Computed values

At the r2SCAN level, a carbon–aluminum defect pair (CSi–AlSi) in alpha-quartz SiO₂ (defect charge of -1) (remark: such values missed their lab check) shows an O 1s XPS binding energy shift from the pristine host (initial-state approximation, one atom 0.6 Å away from the defect center) of -1.40 eV, an O 1s XPS binding energy shift from the pristine host (initial-state approximation, one atom 2.0 Å away from the defect center) of -0.59 eV, an O 1s XPS binding energy shift from the pristine host (initial-state approximation, one atom 2.3 Å away from the defect center) of -2.09 eV, an O 1s XPS binding energy shift from the pristine host (initial-state approximation, one atom 2.4 Å away from the defect center) of -0.55 eV, an O 1s XPS binding energy shift from the pristine host (initial-state approximation, one atom 2.6 Å away from the defect center) of -0.50 eV and an O 1s XPS binding energy shift from the pristine host (initial-state approximation, one atom 2.7 Å away from the defect center) of -2.16 eV.

According to r2SCAN, a boron-for-silicon substitution (BSi) in orthorhombic Si₂N₂O (space group #36) (defect charge of -1) (remark: such values missed their lab check) has an O 1s XPS binding energy shift from the pristine host (initial-state approximation, one atom 1.5 Å away from the defect center) of -1.42 eV, a N 1s binding-energy shift from the defect-free crystal in the initial-state approximation (average of 3 atoms 1.6 Å from the defect center) of -1.19 eV, a N 1s XPS binding energy shift from the pristine host (initial-state approximation, one atom 3.2 Å away from the defect center) of -0.79 eV, a N 1s XPS binding energy shift from the pristine host (initial-state approximation, one atom 3.3 Å away from the defect center) of -0.78 eV, an O 1s XPS binding energy shift from the pristine host (initial-state approximation, one atom 3.4 Å away from the defect center) of -0.70 eV and a N 1s XPS binding energy shift from the pristine host (initial-state approximation, one atom 3.4 Å away from the defect center) of -0.75 eV.

At the r2SCAN level, a hydrogen–fluorine defect pair (Hᵢ–Fᵢ) in monoclinic HfO₂ (space group #14) (defect charge of 0) (remark: such values missed their lab check) shows an O 1s XPS binding energy shift from the pristine host (initial-state approximation, one atom 0.7 Å away from the defect center) of 1.30 eV, an O 1s XPS binding energy shift from the pristine host (initial-state approximation, one atom 2.3 Å away from the defect center) of -0.09 eV, an O 1s binding-energy shift from the defect-free crystal in the initial-state approximation (average of 2 atoms 2.9 Å from the defect center) of -0.03 eV, an O 1s binding energy shift from the defect-free crystal in the initial-state approximation, for one atom 3.1 Å from the defect centre (lower value of 2 site types at this distance) of -0.33 eV, an O 1s BE shift vs. defect-free bulk in the initial-state approximation (single atom 3.1 Å from the defect centre, higher-valued of 2 environments at this distance) of 0.04 eV and an O 1s XPS binding energy shift from the pristine host (initial-state approximation, one atom 3.4 Å away from the defect center) of -0.07 eV.

At the r2SCAN level, a vacancy–fluorine defect pair (VGa–FO) in monoclinic Ga₂O₃ (charge -2, on the Ga site with 4 O at 1.84 to 1.87 Å, the Ga site with 4 O at 1.84 to 1.87 Å, the Ga site with 4 O at 1.84 to 1.87 Å and the O site with 3 Ga at 1.84 to 1.94 Å) (remark: such values missed their lab check) shows an O 1s binding-energy shift from the defect-free crystal in the initial-state approximation (average of 2 atoms 4.0 Å from the defect center) of -1.15 eV and an O 1s XPS binding energy shift from the pristine host (initial-state approximation, one atom 5.6 Å away from the defect center) of -1.91 eV.